Computed values

Task: estimate the HSE06 on r2SCAN geometries result for an In atom (bonded to 5 O at 2.06 to 2.33 Å) in a-InGaZnO₄ at a low density of 5.24 g/cm³ (defect-free, quenched sample 5) (remark: such values missed their lab check, which had only other elements; a learned potential made the glass; the sign means little, as η is near 1).
Answer: quadrupole coupling constant C_Q of ¹¹⁵In -258 MHz